| crystal | symmetry | theory | remark | bulk modulus K [GPa] |
|---|---|---|---|---|
| RhPt4Au4 | I4/mmm, #139 | PET-OMat-S (machine-learned potential) | - | 189 |
| Ra3BaO4 | Cmmm | HISS+SOC | - | 75 |
| Cd2SrO3 | P-3m1, #164 | GGA-PBEsol | - | 124 |
| ScAg5Si | P4/mmm, #123 | MACE-MPA-0 (machine-learned potential) | - | 75 |
| BiSbSSe2 | P3m1, #156 | PET-OMAD-S+D3(BJ) (machine-learned potential) | - | 45 |
| Pb3Ge5 | Amm2, #38 | PET-OMat-S (machine-learned potential) | doubtful: it relaxed to a cell whose proportions differ from the given one's by over 8% | 39 |
| InGa4Sb5 | I-4, #82 | GGA-PBEsol | - | 49 |
| W2RhCuAl8 | P312, #149 | GGA-PBEsol | - | 149 |
| BeCuAuSiSe4 | I-4 | PET-OMAD-S (machine-learned potential) | - | 73 |
| Ba2AlNbO6 | Fm-3m, #225 | SOGGA | - | 175 |
| KBaAs | F-43m, #216 | PET-OMat-S (machine-learned potential) | - | 20 |
| half-Heusler ScPtSn | - | GGA-PBEsol | - | 120 |
| NbV2MoB4 | Amm2, #38 | PET-MAD-S 1.6 (machine-learned potential) | - | 237 |
| CaMgLa2 | Fm-3m | GGA-PBEsol | - | 30 |
| Ca2TaNO3 | Cmcm, #63 | GGA-PBEsol | - | 143 |
| SrLiZn | P4/nmm, #129 | PET-OMat-S (machine-learned potential) | - | 21 |
| Co6Zn3Si2Ge | Cmmm, #65 | GGA-PBEsol | doubtful: it relaxed to a cell whose proportions differ from the given one's by over 8% | 201 |
| ZnIr2Sn2 | P-3m1, #164 | GGA-PBEsol | - | 159 |
| Zr2NbIr2 | Immm, #71 | GGA-PBEsol | - | 194 |
| Zr2WAu | Fm-3m, #225 | HSE06 hybrid DFT | - | 164 |
| Sc3CuIn3Si2 | P-62m, #189 | PET-OMAD-S (machine-learned potential) | - | 91 |
| Hf2ZrNi4Sb4 | I-42m, #121 | GGA-PBEsol | - | 123 |
| Hf2ZrCuN | P4/mmm, #123 | PET-OMat-S (machine-learned potential) | - | 159 |
| LaYAgZn | F-43m, #216 | PET-MAD-S 1.6 (machine-learned potential) | - | 54 |